Computed values

r2SCAN+rVV10 gives lutetium actinium selenide (LuAcSe3) (Pnma) a calculated density of 7.45 g/cm³, an energy above the lowest-energy combination of other phases of -16 meV per atom and an atomization energy per atom of 5.56 eV atom⁻¹.